| Compound | Case | Theory | Remark | Result |
|---|---|---|---|---|
| bare Ni(111) | ordered monolayer of the phosphonic acid C6H7O3P (R-PO(OH)2 → RPO3* + H2, R = phenyl), 3.21 molecules per nm², 1 per cell | r2SCAN+rVV10 on rev-vdW-DF2 geometries | not checked against measurements | reaction energy per molecule (from the uncoated surface and the gas, negative if favourable) -1.65 eV; work function of the uncoated surface 5.01 eV |
| adsorbate-free Pt(111) surface | ordered monolayer of the sulfonic acid C10H5F17O3S (R-SO3H → RSO3* + ½ H2, R = 1H,1H,2H,2H-perfluorodecyl), 2.5 molecules per nm², 1 per cell | optB88-vdW on rev-vdW-DF2 geometries | not checked against measurements | reaction energy per molecule (from the uncoated surface and the gas, negative if favourable) -1.51 eV |